Simulation summary

Cu<sub>10</sub>Sn<sub>3</sub> (P6<sub>3</sub>/m), Pb replacing Sn, 1 in 6 by r2SCAN meta-GGA -> cell length a 7.307 Å, unit-cell edge length c 7.902 Å, avg. dopant–NN distance (13 neighbors) 2.827 Å, relative change in volume per atom 1.127 %
Ag<sub>12</sub>Cu<sub>2</sub>Zn (Immm) by r2SCAN meta-GGA (remark: doubtful: the k-mesh, or the interpolation on it, may be too coarse) -> cell length a 3.954 Å, b-axis lattice constant 8.596 Å, unit-cell edge length c 14.41 Å
Ga<sub>7</sub>PdY<sub>2</sub> (P-4m2), Al replacing Ga (site 2 of 5), 1 in 28 by r2SCAN meta-GGA -> cell length a 4.172 Å, unit-cell edge length c 10.67 Å, avg. dopant–NN distance (4 neighbors) 2.573 Å, relative change in volume per atom -0.112 %
Heusler NbCo2Al (Fm-3m), Cu substituting for Co, 6.25% Cu by r2SCAN meta-GGA -> cell length a 5.951 Å, avg. dopant–NN distance (8 neighbors) 2.604 Å, relative change in volume per atom 0.782 %
Sb<sub>3</sub>Sc<sub>10</sub>Te<sub>3</sub> (P-62m), I replacing Te, 1 in 6 by r2SCAN meta-GGA -> cell length a 8.498 Å, unit-cell edge length c 5.841 Å, avg. dopant–NN distance (11 neighbors) 3.137 Å, relative change in volume per atom 0.291 %
Ag<sub>5</sub>O<sub>4</sub>PTe (P4/nmm), Sb replacing P, 1 in 4 by r2SCAN meta-GGA -> cell length a 7.083 Å, unit-cell edge length c 7.365 Å, avg. dopant–NN distance (4 neighbors) 1.887 Å, relative change in volume per atom 2.500 %
Cd5ZnS3Te3 (Cm) by r2SCAN meta-GGA -> cell length a 16.16 Å, b-axis lattice constant 4.352 Å, unit-cell edge length c 10.19 Å
HfSn3S7Se (Cm) by r2SCAN+D3(BJ) -> cell length a 24.74 Å, b-axis lattice constant 3.667 Å, unit-cell edge length c 6.391 Å
K<sub>3</sub>NbO<sub>9</sub>Ta<sub>2</sub> (Cmmm), Ti replacing Nb, 1 in 4 by r2SCAN meta-GGA -> cell length a 5.642 Å, b-axis lattice constant 16.93 Å, unit-cell edge length c 3.987 Å, avg. dopant–NN distance (6 neighbors) 1.987 Å, relative change in volume per atom -0.260 %
CuPd<sub>3</sub>Se<sub>6</sub> (R3), Cl replacing Se (site 1 of 2), 1 in 24 by r2SCAN meta-GGA -> cell length a 6.431 Å, unit-cell edge length c 16.80 Å, avg. dopant–NN distance (4 neighbors) 2.583 Å, relative change in volume per atom 0.024 %
Bi<sub>2</sub>ClHoO<sub>4</sub> (P4/mmm), Sc replacing Ho, 1 in 4 by DFT (PBEsol) -> cell length a 3.823 Å, unit-cell edge length c 8.799 Å, avg. dopant–NN distance (8 neighbors) 2.271 Å, relative change in volume per atom -1.332 %
GeZr<sub>2</sub> (P-62m) by r2SCAN meta-GGA -> cell length a 7.447 Å, unit-cell edge length c 3.810 Å, density ρ 6.943 g cm⁻³, average nearest-neighbor distance 2.812 Å, avg. distance from Zr to its 11 NNs 3.085 Å